Relaxed structures from a DFT study of In on Hf's site near the interface of amorphous HfO2 on amorphous In3GaZn2O8

They can include metastable forms and reference structures, such as a clean host or a free molecule. Learned potentials proposed many of the starting structures, and made any amorphous part.

A periodic cell (Ga10Hf39In31O160Zn20, charge +1), relaxed in r2SCAN:
260
Lattice="11 0 0 0 11 0 0 0 26.6804" pbc="T T T"
O 4.337 5.756 0.322
In 1.704 9.281 0.278
O 5.068 0.019 0.496
Ga 0.816 4.111 0.738
O 3.453 8.28 0.715
O 10.483 5.418 0.903
In 9.603 1.858 0.953
Zn 5.077 1.891 1.07
O 0.37 7.814 1.122
O 6.99 5.306 1.425
Zn 6.879 7.395 1.43
O 7.404 9.688 1.484
O 8.824 7.356 1.575
In 9.595 9.404 1.797
O 0.569 2.636 1.904
O 0.682 10.241 1.904
In 1.866 0.981 1.992
O 1.924 5.076 1.973
In 4.854 9.519 1.953
In 3.647 6.518 2.109
Zn 7.214 0.427 2.326
In 8.869 5.272 2.34
O 3.568 2.178 2.399
Ga 0.716 6.48 2.4
O 9.227 0.424 2.476
O 6.414 2.28 2.518
Zn 5.921 4.125 2.467
O 9.133 3.208 2.762
O 5.369 7.621 2.763
O 3.12 10.43 2.916
Zn 3.017 3.814 3.277
O 2.101 7.364 3.279
O 4.591 5.03 3.464
O 5.769 10.711 3.548
O 10.495 5.929 3.66
In 1.53 9.272 3.699
Zn 4.24 0.88 3.814
O 10.253 9.093 3.887
Zn 7.749 2.45 3.975
In 10.992 3.392 3.981
O 0.698 1.275 4.247
O 7.88 5.609 4.241
In 9.947 0.134 4.509
In 5.766 6.573 4.665
In 9.236 7.375 4.678
O 1.857 3.945 4.78
O 8 0.684 4.931
O 7.281 8.089 4.861
In 6.638 9.934 5.319
O 3.501 1.357 5.478
O 9.785 3.626 5.641
O 7.055 3.086 5.693
O 3.832 6.901 5.66
O 1.857 9.319 5.753
Ga 8.085 4.646 5.862
In 1.545 1.143 6.22
In 2.628 5.241 6.219
O 4.747 9.702 6.321
O 6.321 5.507 6.373
O 10.659 0.041 6.513
Ga 3.358 8.461 6.506
O 9.913 7.918 6.558
Ga 4.267 0.411 6.874
In 7.654 1.405 6.95
Zn 5.51 3.571 6.88
Zn 0.32 9.169 6.96
O 7.48 10.33 7.202
O 5.59 1.544 7.415
O 8.834 5.295 7.45
O 3.841 4.219 7.514
O 1.027 5.495 7.469
In 10.581 3.951 7.662
O 2.755 0.293 7.891
O 0.861 2.232 7.925
Ga 9.183 7.026 7.952
O 9.084 2.286 8.113
Zn 6.393 6.049 8.181
O 2.865 8.071 8.245
In 10.352 0.564 8.579
O 6.363 4.056 8.813
O 7.576 7.533 8.771
O 0.524 9.745 8.839
Zn 1.508 6.697 8.95
In 7.066 9.659 9.1
Zn 2.174 1.903 9.33
O 10.461 6.979 9.288
Zn 5.439 1.25 9.408
In 2.673 9.767 9.503
In 4.349 4.438 9.567
O 5.001 10.318 9.627
O 7.304 1.101 9.737
O 9.101 9.985 9.742
In 8.016 3.296 9.781
O 10.044 4.198 9.795
O 5.315 6.416 9.834
O 4.028 2.407 9.871
O 2.689 5.643 10.232
Ga 10.559 8.767 10.236
O 10.476 1.142 10.564
O 2.354 0.417 10.716
O 1.385 8.034 10.68
Ga 9.835 5.851 10.79
In 7.054 7.031 11.004
In 3.813 7.179 11.122
O 1.686 2.916 11.18
O 8.036 5.211 11.224
O 6.743 9.092 11.214
In 8.572 0.472 11.275
O 9.219 7.609 11.314
In 10.623 3.008 11.565
Ga 5.213 10.091 11.592
O 3.602 9.13 11.667
O 8.502 2.611 11.777
Zn 0.834 0.363 11.878
In 3.604 1.888 11.902
O 4.13 4.049 12.056
In 2.081 4.756 12.081
O 10.841 9.673 12.123
O 10.915 5.167 12.179
O 5.505 0.876 12.257
O 5.456 6.734 12.552
In 1.37 8.297 12.757
Zn 8.075 4.125 12.947
In 9.201 8.634 13.114
O 10.805 1.562 13.214
O 2.644 6.577 13.163
O 8.272 10.625 13.168
Ga 5.056 5.06 13.254
O 2.601 0.904 13.481
O 5.325 9.849 13.7
O 1.383 3.903 13.933
O 6.436 4.056 13.889
O 10.782 7.377 13.852
Zn 5.941 8.018 14.003
O 7.778 7.587 14.103
Hf 6.43 0.492 14.209
Zn 3.44 10.294 14.233
Zn 9.751 0.411 14.424
O 9.358 4.343 14.393
Hf 0.046 5.472 14.436
Hf 1.223 2.002 14.639
O 2.214 8.763 14.636
O 4.287 5.276 14.949
O 5.252 1.879 15.13
O 8.167 0.955 15.316
Hf 3.144 6.97 15.272
O 0.43 0.03 15.38
Zn 8.332 6.645 15.644
O 4.886 7.957 15.655
Hf 5.736 3.914 15.85
O 1.549 5.912 15.894
O 2.693 2.016 16.034
O 0.275 2.911 16.249
O 10.092 5.994 16.248
O 3.247 10.518 16.221
O 6.095 10.74 16.181
In 9.23 3.715 16.408
O 6.821 5.532 16.389
Hf 1.389 9.777 16.622
O 7.285 2.897 16.67
Hf 4.386 1.031 16.84
O 7.642 7.952 17.039
Hf 5.805 8.893 17.187
Hf 7.742 0.975 17.297
O 4.41 3.459 17.341
O 2.439 7.88 17.281
O 10.739 8.447 17.291
Hf 2.028 3.055 17.566
Hf 0.631 6.687 17.622
O 9.395 10.744 17.64
O 0.667 4.55 18.053
O 9.293 2.139 18.206
O 8.752 4.748 18.159
O 5.916 1.26 18.345
Hf 7.09 6.011 18.337
O 5.285 7.402 18.445
Hf 8.961 8.873 18.362
O 1.273 10.702 18.407
O 4.486 9.931 18.47
O 3.326 1.739 18.56
O 7.189 10.004 18.579
O 1.929 5.029 18.702
O 0.903 2.159 19.037
Hf 10.475 0.624 19.169
O 5.963 4.781 19.257
Hf 5.178 2.994 19.416
Hf 3.592 8.197 19.385
Hf 10.017 3.75 19.461
O 8.265 7.252 19.512
O 10.624 6.06 19.559
O 1.467 7.78 19.72
O 10 9.53 19.973
Hf 5.857 10.715 20.031
Hf 2.458 0.723 20.086
O 6.786 2.478 20.491
O 3.512 6.463 20.506
O 4.466 1.077 20.705
O 9.807 2.007 20.664
O 8.652 4.563 20.693
Hf 1.416 5.871 20.726
O 2.671 9.767 20.724
O 4.999 9.029 20.878
O 0.586 0.241 20.977
O 0.423 4.061 21.047
O 4.255 3.706 21.107
Hf 9.242 6.416 21.139
Hf 0.653 9.145 21.197
O 7.237 10.685 21.427
O 2.247 1.984 21.708
O 0.061 7.049 21.927
Hf 7.441 3.521 21.983
Hf 0.266 2.178 22.091
O 7.991 7.673 22.11
Hf 4.342 5.522 22.172
O 6.361 5.25 22.35
Hf 4.114 2.19 22.64
O 2.224 5.722 22.563
Hf 3.858 9.185 22.607
Hf 8.151 9.58 22.702
O 1.926 8.628 22.822
O 10.179 9.464 22.789
O 4.162 0.084 23.105
O 8.813 5.395 23.064
O 6.152 2.409 23.242
O 8.873 2.645 23.249
O 4.722 7.387 23.219
O 3.995 4.104 23.593
O 0.565 0.717 23.716
O 0.412 3.294 23.808
Hf 7.224 6.619 23.794
Hf 1.32 6.943 23.879
O 7.203 8.684 24.279
O 8.585 10.962 24.267
O 3.188 1.885 24.55
Hf 9.698 4.244 24.531
Hf 7.493 1.747 24.676
Hf 10.476 10.289 24.7
O 3.742 9.236 24.844
O 6.106 0.234 24.908
O 10.893 5.951 24.902
O 5.72 5.829 24.981
O 2.768 6.351 25.083
O 0.565 8.551 25.244
Hf 4.103 0.166 25.258
Hf 1.149 1.933 25.267
O 8.015 3.555 25.468
O 8.366 6.299 25.481
Hf 3.844 4.339 25.581
Hf 4.465 7.414 25.598
Hf 7.239 9.939 26.098
O 10.827 0.598 26.202
O 10.571 3.154 26.189
O 9.252 9.179 26.211
O 5.276 3.158 26.322
O 2.147 3.549 26.268
Zn 6.73 4.723 26.298
Hf 9.983 7.142 26.363
O 2.369 0.342 26.502
O 7.903 1.008 26.633
O 6.012 8.318 26.585

A periodic cell (Ga10Hf39In31O160Zn20, net moment 1 μB), relaxed in r2SCAN:
260
Lattice="11 0 0 0 11 0 0 0 26.6804" pbc="T T T"
O 4.345 5.743 0.314
In 1.722 9.244 0.253
O 5.072 0.002 0.495
Ga 0.826 4.078 0.738
O 3.473 8.258 0.715
In 9.617 1.826 0.94
O 10.5 5.391 0.9
Zn 5.072 1.865 1.074
O 0.398 7.778 1.112
O 7.006 5.284 1.408
Zn 6.892 7.371 1.411
O 8.84 7.332 1.549
O 7.413 9.665 1.472
In 9.604 9.38 1.783
O 0.58 2.603 1.904
In 4.867 9.5 1.944
O 0.694 10.207 1.891
In 1.881 0.948 1.964
O 1.935 5.049 1.971
In 3.654 6.502 2.098
Zn 7.219 0.409 2.305
In 8.88 5.26 2.334
O 3.57 2.153 2.41
Zn 5.922 4.11 2.443
Ga 0.728 6.452 2.398
O 9.234 0.4 2.47
O 6.43 2.266 2.499
O 9.145 3.195 2.754
O 5.385 7.601 2.753
O 3.126 10.405 2.914
Zn 3.023 3.795 3.283
O 2.111 7.34 3.282
O 4.599 5.015 3.454
O 5.774 10.697 3.542
O 10.498 5.924 3.657
In 1.531 9.249 3.691
Zn 4.231 0.848 3.827
O 10.253 9.073 3.879
Zn 7.751 2.445 3.961
In 10.994 3.366 3.983
O 7.881 5.612 4.233
O 0.687 1.26 4.258
In 9.941 0.111 4.508
In 5.763 6.571 4.661
In 9.237 7.365 4.685
O 1.853 3.947 4.777
O 8 0.685 4.923
O 7.28 8.087 4.873
In 6.635 9.935 5.323
O 3.492 1.332 5.487
O 9.775 3.629 5.633
O 7.038 3.094 5.671
O 3.827 6.906 5.665
O 1.847 9.317 5.746
Ga 8.076 4.647 5.855
In 1.533 1.116 6.226
In 2.606 5.25 6.223
O 4.745 9.702 6.334
O 6.313 5.511 6.371
O 10.645 0.014 6.515
Ga 3.348 8.466 6.513
O 9.909 7.912 6.568
Ga 4.261 0.409 6.901
In 7.64 1.426 6.934
Zn 5.495 3.585 6.886
Zn 0.327 9.153 6.982
O 7.48 10.351 7.2
O 5.58 1.561 7.407
O 8.821 5.298 7.444
O 3.825 4.239 7.516
O 0.997 5.513 7.462
In 10.566 3.951 7.663
O 2.737 0.287 7.899
O 0.839 2.228 7.907
Ga 9.159 7.026 7.958
O 9.07 2.298 8.098
Zn 6.367 6.053 8.186
O 2.817 8.093 8.242
In 10.306 0.545 8.567
O 6.338 4.064 8.806
O 7.547 7.547 8.757
O 0.498 9.737 8.863
Zn 1.463 6.718 8.956
In 7.04 9.669 9.092
Zn 2.146 1.925 9.324
O 10.411 6.974 9.318
Zn 5.441 1.301 9.414
In 2.652 9.779 9.527
In 4.326 4.462 9.58
O 5.008 10.371 9.587
O 7.305 1.154 9.743
In 8 3.312 9.785
O 10.03 4.204 9.799
O 5.285 6.443 9.835
O 9.065 9.976 9.752
O 4.005 2.425 9.859
O 2.66 5.686 10.201
Ga 10.517 8.757 10.267
O 10.427 1.125 10.537
O 2.316 0.445 10.727
O 1.318 8.018 10.728
Ga 9.778 5.837 10.824
In 7.018 7.067 11.003
O 1.671 2.974 11.101
O 7.967 5.216 11.161
In 3.785 7.201 11.152
O 6.71 9.131 11.207
In 8.528 0.486 11.293
O 9.17 7.593 11.368
In 10.622 2.971 11.541
O 3.593 9.176 11.565
Ga 5.188 10.15 11.572
O 8.497 2.65 11.812
Zn 0.792 0.309 11.852
In 3.56 1.945 11.899
O 4.104 4.117 12
In 2.04 4.812 12.035
O 5.476 0.937 12.235
O 10.841 5.105 12.228
O 10.787 9.64 12.156
O 5.459 6.762 12.566
In 1.245 8.2 12.823
Zn 7.959 4.173 12.919
O 10.866 1.496 13.134
O 2.685 6.635 13.114
In 9.162 8.654 13.173
O 8.215 10.691 13.18
Ga 4.969 5.103 13.269
O 2.63 1.01 13.532
O 5.226 9.927 13.678
O 1.511 3.932 13.86
O 6.303 4.008 13.869
O 10.692 7.274 13.926
Zn 5.831 8.098 13.993
Hf 6.343 0.559 14.224
O 7.673 7.832 14.215
Zn 3.359 10.345 14.267
Zn 9.711 0.565 14.427
O 8.906 4.918 14.413
Hf 10.933 5.258 14.462
Hf 1.212 2.07 14.653
O 2.138 8.798 14.662
O 4.236 5.342 14.977
O 5.099 1.931 15.161
O 8.089 0.983 15.329
O 10.633 3.176 15.288
Hf 3.074 7.024 15.34
O 0.382 0.114 15.436
Zn 8.223 6.571 15.51
O 4.818 8.037 15.666
O 1.449 5.895 15.833
Hf 5.661 3.96 15.853
O 3.12 10.663 16.234
O 5.996 10.801 16.167
O 2.397 2.279 16.278
In 9.064 3.776 16.398
O 6.718 5.569 16.428
O 9.934 5.989 16.444
Hf 1.297 9.78 16.645
O 7.187 2.915 16.702
Hf 4.254 1.159 16.884
O 7.587 7.99 17.054
Hf 5.782 8.989 17.172
Hf 7.716 0.973 17.316
O 2.467 7.863 17.275
O 10.8 8.355 17.343
O 4.416 3.509 17.396
O 9.423 10.728 17.615
O 0.26 4.168 17.691
Hf 0.646 6.436 17.666
Hf 2.111 3.374 17.923
O 9.261 2.128 18.192
O 8.682 4.842 18.155
O 5.867 1.279 18.331
Hf 6.954 6.175 18.341
Hf 9.02 8.84 18.293
O 5.269 7.45 18.441
O 1.275 10.699 18.443
O 4.455 9.964 18.486
O 7.199 10.069 18.543
O 3.356 1.855 18.698
O 2.239 5.271 18.761
O 0.919 2.16 19.138
Hf 10.47 0.595 19.193
O 6.019 4.811 19.303
Hf 5.219 3.013 19.439
Hf 10.151 3.71 19.389
Hf 3.543 8.213 19.355
O 10.682 5.917 19.519
O 8.325 7.245 19.485
O 1.456 7.764 19.74
O 9.998 9.534 19.958
Hf 5.894 10.746 20.044
Hf 2.471 0.709 20.116
O 6.814 2.434 20.483
O 8.68 4.511 20.602
Hf 1.529 5.825 20.641
O 9.812 1.976 20.665
O 3.617 6.674 20.687
O 2.689 9.738 20.727
O 4.497 1.075 20.753
O 5.06 9.086 20.887
O 0.602 0.211 21
O 0.473 4.022 21.037
O 4.26 3.725 21.11
Hf 9.283 6.347 21.097
Hf 0.666 9.104 21.188
O 7.304 10.684 21.418
O 2.272 1.953 21.741
O 0.079 7.001 21.886
Hf 7.526 3.488 21.951
Hf 0.275 2.158 22.077
O 8.033 7.611 22.087
Hf 4.394 5.517 22.202
O 6.409 5.199 22.349
O 2.259 5.647 22.533
Hf 4.143 2.168 22.643
Hf 3.895 9.139 22.575
Hf 8.188 9.525 22.666
O 1.95 8.58 22.812
O 10.206 9.416 22.786
O 8.852 5.318 23.011
O 4.167 0.039 23.108
O 6.199 2.375 23.216
O 8.924 2.595 23.241
O 4.812 7.378 23.264
O 4.042 4.071 23.612
O 0.586 0.681 23.715
O 0.435 3.264 23.81
Hf 7.259 6.575 23.774
Hf 1.346 6.879 23.814
O 8.607 10.912 24.25
O 7.263 8.637 24.266
Hf 9.72 4.218 24.528
Hf 7.525 1.702 24.64
O 3.214 1.854 24.556
Hf 10.501 10.251 24.685
O 3.743 9.199 24.848
O 6.126 0.196 24.899
O 10.935 5.908 24.891
O 5.764 5.795 24.986
O 2.803 6.314 25.042
Hf 4.119 0.124 25.246
O 0.575 8.503 25.232
Hf 1.165 1.902 25.254
O 8.03 3.509 25.445
O 8.429 6.233 25.438
Hf 3.85 4.316 25.584
Hf 4.492 7.383 25.577
Hf 7.271 9.904 26.074
O 10.842 0.568 26.194
O 10.585 3.124 26.188
O 9.278 9.147 26.209
O 2.159 3.514 26.273
Zn 6.748 4.666 26.288
Hf 10.026 7.112 26.34
O 5.28 3.15 26.352
O 2.382 0.307 26.497
O 7.926 0.97 26.614
O 6.037 8.294 26.563

A periodic cell (Ga10Hf39In31O160Zn20, net moment 1 μB), relaxed in r2SCAN:
260
Lattice="11 0 0 0 11 0 0 0 26.6804" pbc="T T T"
O 4.343 5.731 0.309
In 1.72 9.242 0.256
O 5.058 0.001 0.5
Ga 0.829 4.076 0.739
O 3.472 8.253 0.709
In 9.609 1.83 0.945
O 10.498 5.385 0.9
Zn 5.059 1.866 1.076
O 0.398 7.774 1.111
O 6.998 5.29 1.415
Zn 6.894 7.381 1.414
O 7.408 9.65 1.466
O 8.842 7.33 1.554
In 9.602 9.379 1.783
O 0.573 2.606 1.907
In 4.855 9.5 1.948
O 0.691 10.204 1.891
In 1.868 0.948 1.985
O 1.934 5.047 1.972
In 3.653 6.496 2.093
Zn 7.211 0.407 2.279
In 8.875 5.258 2.333
O 3.562 2.153 2.409
Ga 0.726 6.45 2.398
O 9.225 0.398 2.469
O 6.422 2.266 2.497
Zn 5.921 4.11 2.45
O 5.378 7.601 2.747
O 9.134 3.192 2.755
O 3.119 10.403 2.92
Zn 3.021 3.793 3.29
O 2.111 7.337 3.278
O 4.594 5.014 3.455
O 5.775 10.701 3.532
O 10.496 5.921 3.655
In 1.525 9.243 3.695
Zn 4.234 0.849 3.824
O 10.25 9.078 3.876
Zn 7.739 2.436 3.964
In 10.986 3.376 3.98
O 0.684 1.265 4.248
O 7.878 5.616 4.231
In 9.935 0.118 4.507
In 5.76 6.576 4.657
In 9.23 7.368 4.674
O 1.848 3.944 4.781
O 7.995 0.689 4.934
O 7.274 8.095 4.859
In 6.63 9.941 5.318
O 3.488 1.347 5.475
O 9.779 3.652 5.632
O 7.036 3.098 5.672
O 3.826 6.913 5.659
O 1.838 9.302 5.746
Ga 8.074 4.651 5.854
In 1.53 1.155 6.22
In 2.6 5.265 6.214
O 4.734 9.713 6.318
O 6.308 5.517 6.365
O 10.648 0.04 6.508
Ga 3.346 8.47 6.511
O 9.891 7.938 6.551
Ga 4.249 0.418 6.892
Zn 5.488 3.595 6.876
In 7.618 1.43 6.953
Zn 0.315 9.171 6.974
O 7.452 10.355 7.201
O 5.557 1.574 7.412
O 8.816 5.318 7.44
O 3.815 4.243 7.502
O 1.002 5.535 7.463
In 10.568 3.979 7.662
O 2.722 0.299 7.884
O 0.846 2.26 7.908
Ga 9.139 7.055 7.942
O 9.066 2.328 8.076
Zn 6.354 6.068 8.179
O 2.832 8.094 8.244
In 10.302 0.577 8.555
O 7.53 7.561 8.747
O 6.327 4.083 8.799
O 0.489 9.763 8.849
Zn 1.469 6.723 8.968
In 7.023 9.683 9.098
Zn 2.128 1.94 9.34
O 10.411 7.022 9.285
Zn 5.413 1.308 9.424
In 2.635 9.79 9.511
In 4.305 4.468 9.56
O 4.968 10.376 9.595
O 7.283 1.188 9.71
O 9.05 10.027 9.729
In 8.008 3.349 9.753
O 10.037 4.24 9.794
O 5.267 6.438 9.83
O 3.982 2.445 9.876
O 2.644 5.651 10.233
Ga 10.509 8.798 10.249
O 10.423 1.209 10.503
O 2.31 0.455 10.716
O 1.349 8.032 10.692
Ga 9.795 5.904 10.78
In 7.005 7.069 11.007
In 3.754 7.196 11.125
O 1.654 2.967 11.187
O 7.992 5.255 11.153
O 6.659 9.107 11.18
In 8.535 0.554 11.264
O 9.159 7.655 11.334
In 10.601 3.037 11.586
O 3.549 9.163 11.607
Ga 5.155 10.132 11.574
Zn 0.764 0.382 11.825
O 8.483 2.689 11.771
In 3.554 1.922 11.919
O 4.066 4.08 12.087
In 2.03 4.794 12.113
O 10.799 9.69 12.057
O 5.442 0.908 12.224
O 10.879 5.25 12.172
O 5.402 6.768 12.553
In 1.347 8.361 12.777
Zn 8.021 4.216 12.892
O 10.826 1.505 13.121
In 9.133 8.785 13.108
O 8.107 10.707 13.084
O 2.594 6.606 13.17
Ga 4.988 5.103 13.273
O 2.616 0.978 13.548
O 5.228 9.872 13.673
O 6.399 4.115 13.856
O 10.722 7.518 13.873
O 1.219 3.944 13.968
Zn 5.878 8.06 14
O 7.726 7.698 14.088
Hf 6.35 0.478 14.209
Zn 3.386 10.36 14.313
O 9.183 4.677 14.353
Hf 10.957 5.607 14.387
Zn 9.774 0.682 14.656
Hf 1.177 2.038 14.66
O 2.248 8.769 14.666
O 4.274 5.31 14.987
O 5.177 1.966 15.105
Hf 3.136 7.001 15.339
O 0.463 10.865 15.321
O 8.041 0.642 15.387
Zn 8.254 6.674 15.582
O 10.48 2.311 15.658
O 4.884 8.005 15.682
Hf 5.783 3.942 15.827
O 1.48 5.941 15.836
O 2.458 2.35 16.214
O 5.857 10.792 16.161
In 9.287 3.799 16.347
O 9.983 6.021 16.309
O 3.121 10.707 16.273
O 6.794 5.581 16.42
O 7.369 2.892 16.558
Hf 1.351 9.739 16.649
Hf 4.299 1.218 16.83
O 7.604 8.026 17.031
Hf 5.779 9.018 17.186
Hf 7.764 0.988 17.344
O 2.515 7.846 17.306
O 4.537 3.473 17.369
O 10.809 8.324 17.378
O 0.202 4.145 17.609
O 9.468 10.723 17.637
Hf 0.643 6.43 17.654
Hf 2.073 3.345 17.887
O 8.654 4.744 18.168
O 5.894 1.291 18.307
O 9.201 2.086 18.347
Hf 6.936 6.183 18.338
Hf 9.038 8.848 18.299
O 5.284 7.434 18.445
O 4.464 9.933 18.535
O 7.21 10.075 18.535
O 1.283 10.689 18.459
O 3.35 1.87 18.672
O 2.207 5.218 18.732
O 0.896 2.16 19.114
Hf 10.478 0.571 19.23
O 6.072 4.777 19.296
Hf 3.539 8.184 19.344
Hf 5.221 2.991 19.432
Hf 10.152 3.662 19.426
O 10.665 5.864 19.491
O 8.343 7.205 19.452
O 1.449 7.729 19.735
O 9.991 9.512 19.985
Hf 2.494 0.67 20.078
Hf 5.911 10.733 20.056
O 6.806 2.409 20.499
Hf 1.529 5.794 20.636
O 4.505 1.06 20.727
O 9.854 1.949 20.737
O 8.715 4.467 20.655
O 3.62 6.626 20.656
O 2.71 9.699 20.721
O 5.1 9.079 20.925
O 0.641 0.179 21.005
O 0.505 4 21.04
O 4.273 3.718 21.107
Hf 9.28 6.323 21.101
Hf 0.679 9.079 21.192
O 7.342 10.687 21.408
O 2.3 1.931 21.707
O 0.077 6.972 21.869
Hf 7.51 3.469 21.964
Hf 0.329 2.135 22.1
O 8.033 7.601 22.068
Hf 4.394 5.506 22.203
O 6.411 5.193 22.344
O 2.26 5.642 22.526
Hf 4.148 2.157 22.638
Hf 3.904 9.134 22.578
Hf 8.205 9.515 22.657
O 1.953 8.559 22.807
O 10.22 9.398 22.793
O 8.851 5.328 23.033
O 4.173 0.037 23.104
O 6.188 2.364 23.236
O 8.893 2.6 23.277
O 4.807 7.364 23.265
O 4.034 4.06 23.605
O 0.606 0.667 23.727
O 0.433 3.251 23.82
Hf 7.26 6.57 23.775
Hf 1.345 6.865 23.817
O 7.275 8.629 24.253
O 8.609 10.906 24.25
Hf 9.711 4.205 24.539
O 3.213 1.848 24.552
Hf 7.517 1.699 24.663
Hf 10.501 10.243 24.691
O 3.745 9.194 24.844
O 6.125 0.179 24.904
O 10.931 5.899 24.893
O 5.761 5.781 24.978
O 2.8 6.3 25.039
Hf 4.118 0.119 25.248
O 0.579 8.496 25.232
Hf 1.169 1.89 25.274
O 8.038 3.497 25.49
O 8.418 6.231 25.451
Hf 3.855 4.301 25.58
Hf 4.489 7.373 25.573
Hf 7.275 9.887 26.066
O 10.834 0.561 26.199
O 10.591 3.117 26.194
O 9.282 9.138 26.208
O 5.287 3.134 26.338
O 2.164 3.506 26.279
Zn 6.748 4.673 26.294
Hf 10.025 7.103 26.343
O 2.377 0.306 26.497
O 6.04 8.28 26.546
O 7.921 0.952 26.627
